Task: estimate the r2SCAN meta-GGA result for Y2W3O12 (R-3c).
Answer: net spin moment 0.00 Bohr magnetons per atom

Q: What does r2SCAN+rVV10 give for NaPbLaRh6B7N7Te12 (P3)?
A: The net spin moment is 0.00 Bohr magnetons per atom.

Q: What does r2SCAN+rVV10 give for Nb14C6NTe7Se7 (P3)?
A: The net spin moment is 0.00 Bohr magnetons per atom.

Task: estimate the r2SCAN+rVV10 result for Sr3N2H4 (R-3m).
Answer: net spin moment 0.00 Bohr magnetons per atom

Task: estimate the r2SCAN meta-GGA result for BaRhAl4 (Pmma).
Answer: net spin moment 0.00 Bohr magnetons per atom

Task: estimate the r2SCAN meta-GGA result for La4MgRu9Rh6As48 (R-3).
Answer: net spin moment 0.00 Bohr magnetons per atom

Task: estimate the rev-vdW-DF2 result for PtGe2Te2I2Br2 (P-3m1).
Answer: net spin moment 0.00 Bohr magnetons per atom

Q: What does r2SCAN+rVV10 give for LiInTe2 (P-4m2)?
A: The net spin moment is 0.00 Bohr magnetons per atom.